Simulation summary

## ZrS2, sheet, -1.5% biaxial strain in its plane
DFT (PBEsol) results
remark: without LO-TO splitting
highest zone-center phonon: 363 cm-1